Computed values

We ran r2SCAN+D4 on Bi5S9Sb (space group Cm) (remark: doubtful: it includes the strain energy of another functional's geometry) and found that its E_form is -0.44 eV atom⁻¹.
We ran r2SCAN on CaCdHP (space group P6_3mc) and found that its E_form is -0.70 eV atom⁻¹.
When Ag6InSb (space group I4/mmm) is calculated with PET-OMAD-S (machine-learned potential), the E_form is 0.03 eV atom⁻¹.
We ran r2SCAN on CN4Nb8 (space group P4/mmm) and found that its E_form is -0.92 eV atom⁻¹.
When Ag5PdSn2 (space group P3m1) is calculated with LDA, the E_form is 0.03 eV atom⁻¹.
We ran r2SCAN on C4MgSr (space group C2/m) and found that its E_form is 0.02 eV atom⁻¹.
When Au2Mg4Ni (space group R-3m) is calculated with HSE06 (remark: doubtful: it includes the strain energy of another functional's geometry), the E_form is -0.41 eV atom⁻¹.
We ran HSE06 on CdHg3STe3 (space group Amm2) and found that its E_form is -0.33 eV atom⁻¹.
When HfZr5C4N2 (space group C2/m) is calculated with r2SCAN, the E_form is -1.45 eV atom⁻¹.
We ran HSE06 on Mg5S3SeTe (space group Imm2) and found that its E_form is -1.38 eV atom⁻¹.
We ran HSE06 on CSbTi2 (space group R-3m) (remark: doubtful: it includes the strain energy of another functional's geometry) and found that its E_form is -0.75 eV atom⁻¹.
When AgGaTe3Zn (space group Cm) is calculated with r2SCAN, the E_form is -0.40 eV atom⁻¹.
When a sheet of ZrSnTe4 (space group P2/m) (1 layer) is calculated with LDA, the E_form is -0.38 eV atom⁻¹.
We ran SevenNet-l3i5 (machine-learned potential) on Co3PdNi4 (space group R3m) and found that its E_form is 0.03 eV atom⁻¹.
We ran r2SCAN on monoclinic Cu2S3Si and found that its E_form is -0.56 eV atom⁻¹.
When SrCa2Zn5Ga4 (space group C2) is calculated with PBEsol, the E_form is -0.34 eV atom⁻¹.
When Sn3Ge4C (space group R3m) is calculated with MACE-MPA-0 (machine-learned potential), the E_form is 0.29 eV atom⁻¹.
We ran PBEsol on Ge2LaPdZn (space group I-4m2) and found that its E_form is -0.76 eV atom⁻¹.
When Na2ReI6 (space group P-31m) is calculated with LDA (remark: not the ground state; doubtful: it includes the strain energy of another functional's geometry), the E_form is -0.80 eV atom⁻¹.
When C3Si2 (space group Cm) is calculated with MACE-MPA-0 (machine-learned potential), the E_form is 0.26 eV atom⁻¹.
We ran LDA on BaIn4O8Pb (space group P2/m) (remark: doubtful: it includes the strain energy of another functional's geometry) and found that its E_form is -1.85 eV atom⁻¹.
When Hf3S3Se2Te (space group Cm) is calculated with r2SCAN+D3(BJ), the E_form is -1.62 eV atom⁻¹.
We ran HSE06 on CoGe4Mo (space group Pmc2_1) (remark: doubtful: it includes the strain energy of another functional's geometry) and found that its E_form is 0.04 eV atom⁻¹.
When a free-standing 2D crystal of SbScSe3 (space group P2_1/m) (thickness 1 layer) is calculated with vdW-DF-cx (remark: doubtful: it includes the strain energy of another functional's geometry), the E_form is -0.93 eV atom⁻¹.
When I4K2Te (space group I4/mmm) is calculated with HSE06, the E_form is -1.04 eV atom⁻¹.
We ran r2SCAN+rVV10 on Br4Cl2MnTl2 (space group I4/mmm) (remark: doubtful: it includes the strain energy of another functional's geometry) and found that its E_form is -1.16 eV atom⁻¹.
We ran HSE06 on HfMn4Ti6Zr (space group I4/mmm) and found that its E_form is 0.34 eV atom⁻¹.
When Cd3Hg2O6Zn (space group Cm) is calculated with HSE06, the E_form is -0.83 eV atom⁻¹.
We ran LDA on IrCo (space group R3m) (remark: not the ground state; doubtful: it includes the strain energy of another functional's geometry) and found that its E_form is 0.07 eV atom⁻¹.
When AgAuLa4Si4 (space group Cm) is calculated with PET-OMAD-S (machine-learned potential), the E_form is -0.77 eV atom⁻¹.
When Br2Cu (space group C2/m) is calculated with SevenNet-0 (machine-learned potential) (remark: doubtful: it includes the strain energy of another functional's geometry), the E_form is -0.39 eV atom⁻¹. Experimentally, it has a formation enthalpy of -141.42 kJ/mol (298 K).
We ran SOGGA on Mg2Y3In (space group P-3m1) and found that its E_form is -0.29 eV atom⁻¹.